{"compound": "amorphous multicomponent oxide with In, Ga and Zn cations in a mole ratio of 1:4:1", "system": "O atom (bonded to 2 In, 1 Ga and 1 Zn at 1.92 to 2.27 Å), pristine structure from quench run 7", "method": "HSE06 on r²SCAN geometries", "remark": "such values missed their lab check; a learned potential made the glass", "quadrupole coupling C_Q of ¹⁷O [MHz]": -3.81}
{"compound": "a-In-Zn-O (cation ratio In:Zn = 5:1)", "system": "O atom (bonded to 2 In and 2 Zn at 2.05 to 2.22 Å), pristine structure from quench run 4", "method": "r²SCAN", "remark": "such values missed their lab check; a learned potential made the glass", "quadrupole coupling C_Q of ¹⁷O [MHz]": 4.00, "field-gradient asymmetry η": 0.21}